First-principles data

At the HSE06 level, Al₃Zn in Cmmm shows a min. optical phonon freq. at Γ (imag. as negative) of 89.54 1/cm.
According to r2SCAN, PtNaO₆I in P312 has an E_f of -0.78 eV/atom.
At the HSE06 level, SnPdZr in F4̄3m (+2% biaxial strain in (111), no Poisson relaxation) shows a computed electronic band gap of 0.54 eV.
According to PBEsol, Ge2SnSSe2 in I4mm has an atomic volume of 22.8 Å³ per atom.
At the r2SCAN+D3(BJ) level, ZrTi₂S₄Se₂ in P3m1 shows an E_f of -1.55 eV/atom.
At the r2SCAN level, dicopper oxide in Cmcm (remark: doubtful) shows a ρ of 6.060 g/cm³ and a lattice constant c of 5.889 Å. When Cu2O (cuprite, Pn-3m) is measured, the density is 6.14 g/cm³ (from specific gravity).
According to rVV10, GaSnInF₆ in P3 has an elastic Debye temperature θ_D of 198.9 K.
According to HSE06, LaScSi in I4/mmm has a computed electronic band gap of 0.00 eV.
According to LDA, BaGeO in R3̄m (with the lattice vectors of BaGeF) has a DOS within ~0.2 eV of E_F of 0.308 states/eV per atom.
According to PET-MAD-S 1.6 (machine-learned potential), AlIn₂N₃ in P3m1 (biaxially strained by -1% in the (0001) plane) has an isotropic average of the lattice thermal conductivity tensor at 300 K of 60.12 W/mK, a 300 K lattice thermal conductivity (LTC) transverse to the c axis of 66.40 W/mK, a κ_L along the c axis at 300 K of 47.56 W/mK and a κ_l,avg (300 K, no isotope scattering) of 60.55 W/mK.
According to HSE06, NiLiP in P4/nmm (with the lattice vectors of RhNiP) has a computed electronic band gap of 0.00 eV.
At the GW (G₀W₀@HSE06) level, PbAg₂GeCl₆ in R3 shows a computed minimum direct energy gap of 5.417 eV.
According to GW (G₀W₀@PBEsol), ordered Cs₁.₅Li₁.₅Bi in R3̄m has a computed minimum direct energy gap of 1.710 eV.
At the r2SCAN+D3(BJ) level, Bi2Te3-type diindium tritelluride in R3̄m (uniaxial strain ∥ [0001]: -2.4%) shows an a of 4.287 Å, a lattice constant c of 28.70 Å, a ρ of 6.679 g/cm³, a mean nearest-neighbour (NN) spacing of 2.932 Å, a shortest bond length from In to its first coordination sphere of 2.881 Å and a maximum first-shell In–neighbour separation r_max of 3.138 Å. Experiment gives In2Te3 (tetradymite type, R-3m) a = 4.27, c = 29.65 Å (high-pressure phase). Experiment gives unstrained In2Te3 (cubic, F-43m) a density of 5.75 g/cm³ (298 K).
According to HSE06, AgCu₃InMg in R3m (remark: without LO-TO splitting) has an ω_max(Γ) of 275 1/cm.
According to LDA, Sn₃YSb₄ in Pm3̄m has an E_f of -0.24 eV/atom.
According to PBEsol, ordered Hf₀.₅Ti₀.₅C in P4/mmm has an atomic volume of 11.2 Å³ per atom.
According to HSE06, alpha-GeTe in R3m (-0.5% biaxial strain in the (0001) plane) has a computed electronic band gap of 0.73 eV. Experiment gives unstrained GeTe (R3m) an optical gap of 0.5 eV.
According to SevenNet-0 (machine-learned potential), IrV₅ in Cmmm has an atomic volume of 13.6 Å³ per atom.
According to r2SCAN, AuGaSr₂N in P4/mmm has an E_f of -0.56 eV/atom.
At the HISS level, Ru₂YbP₂ in I4/mmm shows an atomic volume of 15.6 Å³ per atom.
At the optPBE-vdW level, zincblende gallium(III) arsenide in F4̄3m (sheared by +6.75% between the [001] and [110] axes) shows a min. optical phonon freq. at Γ (imag. as negative) of 238.0 1/cm.
At the RPA@PBEsol level, RuNi in P4/mmm (remark: doubtful: it includes the strain energy of another functional's geometry) shows an E_f of 0.19 eV/atom.
According to optB88-vdW, ZnCu₂Ni in Fm3̄m has an E_f of -0.08 eV/atom.
At the PBEsol level, ZnHgS2 in Pmn21 (+1.5% biaxial strain in the (001) plane) shows a min. optical phonon freq. at Γ (imag. as negative) of 18.76 1/cm.
At the rVV10 level, Hf2TiSe6 in R-3 (+3% biaxial strain in the (0001) plane) (remark: without LO-TO splitting) shows an ω_max(Γ) of 209 1/cm.
At the HSE06 level, CsFr₃Br₄I₄ in Amm2 shows a computed minimum direct energy gap of 2.529 eV.
According to OFR2, CoFe₂ in I4/mmm (pressurized to 4 GPa) has a net spin moment of 2.34 μB/atom.
At the r2SCAN level, AlCuRu₂ in P4/mmm shows an E_f of -0.16 eV/atom.
At the HSE06 level, GeTe₃ in P4/mmm shows a computed electronic band gap of 0.00 eV.
At the HSE06 level, HfZnO₃ in R3c (uniaxial strain ∥ [11̄00]: +1.5%) shows a computed electronic band gap of 5.30 eV.
According to PBEsol, ordered Rb₀.₅Cs₀.₅Au₂P in I4̄m2 has an E_f of -0.37 eV/atom.